Computed values

| Compound | Space group | Method | Result |
|---|---|---|---|
| TlScGeCl6 | P312 | r2SCAN+rVV10 | hole mass (in the ab plane) 2.9 m_e; hole mass (along c) 2.5 m_e |
| Na3Bi2NpS6 | C2/m | r²SCAN | hole mass (normal to the ab plane) 35 m_e |
| LuAl3(BO3)4 | R32 | r²SCAN | hole mass (in the ab plane) 24 m_e |
| Rb3ScS3 | C2/m | r2SCAN+rVV10 | hole mass (normal to the bc plane) 7.8 m_e; hole mass (along b) 9.6 m_e; hole mass (along c) 25 m_e |
| Na4PbGe2Se6 | C2 | r2SCAN+rVV10 | hole mass (at 9° from [101]) 0.61 m_e; hole mass (along b) 1.9 m_e; hole mass (at 16° from [10−1]) 2.5 m_e |
| PbHgNpBr6 | P-31c | r2SCAN+rVV10 | hole mass (in the ab plane) 1.7 m_e; hole mass (along c) 3.1 m_e |
| hübnerite (manganese(II) tungstate) | - | r2SCAN+U | hole mass (at 18° from the normal to the ab plane) 2.6 m_e; hole mass (at 18° from a) 5.6 m_e; hole mass (along b) 35 m_e |
| K2CaP2O6 | C2/m | r²SCAN | hole mass (at 11° from c) 0.77 m_e; hole mass (along b) 2.4 m_e; hole mass (at 11° from the normal to the bc plane) 3.4 m_e |